We ran RPBE//r2SCAN+rVV10 on 4H-SiC(0001), with one H on each top Si atom, after replacing 3.1 H per nm² by I (0.98 nm² cell) (remark: on the hexagonally stacked one of this polytype's two terraces; r2SCAN+rVV10 missed its lab check on level shifts) and found that its surface-modification-induced change in vacuum level relative to the electrostatic potential at the slab center is 0.23 eV. When HBr-adsorbed β-Si3N4(10-10) (3.0 molecules/nm², initially bare) (1.32 nm² slab cell) is calculated with RPBE//r2SCAN+rVV10 (remark: a rebuilt layer, which a real surface needn't reach), the surface-modification-induced change in vacuum level relative to the electrostatic potential at the slab center is -0.43 eV. When germanium (100)-(2×1) with a single hydrogen on each dimer atom, after 0.8 H per nm² are replaced by bromine (1.28 nm² slab cell) is calculated with r2SCAN+rVV10 (remark: this method missed its lab check on level shifts), the surface-modification-induced change in vacuum level relative to the electrostatic potential at the slab center is 0.30 eV. We ran rev-vdW-DF2//r2SCAN+rVV10 on AlN(10-10) with one fluorine (F) on each top Al and one H on each top N, in which 4.3 N per nm² are replaced by 3 F each (0.93 nm² slab cell) (remark: a rebuilt layer, which a real surface needn't reach) and found that its surface-modification-induced change in vacuum level relative to the electrostatic potential at the slab center is 0.27 eV. When initially bare tetragonal SrTiO3(001), SrO-ended, after adsorbing 5.0 HF per nm² (1.21 nm² cell) is calculated with RPBE//r2SCAN+rVV10 (remark: a rebuilt layer, which a real surface needn't reach), the surface-modification-induced change in vacuum level relative to the electrostatic potential at the slab center is 2.51 eV.